First-principles data

Formula & Space group & Method & Formation energy [eV per atom] \\
\hline
ScTiAs & P4/nmm, #129 & r²SCAN & -1.12 \\
AcIr2 & Fd-3m & r²SCAN & -0.62 \\
MgPt6Al8 & R-3 & r²SCAN & -1.05 \\
LaZn4Ga3 & P4/mmm & r²SCAN+rVV10 & -0.37 \\